DFT results

r²SCAN+rVV10 predicts that triclinic C$_{10}$H$_{9}$N$_{3}$OS [P$\bar{1}$] has a hole effective mass m$_{h}$* at 6° from [100] of 3.4 mₑ and a hole effective mass along a direction 8° from [111] of 22 mₑ.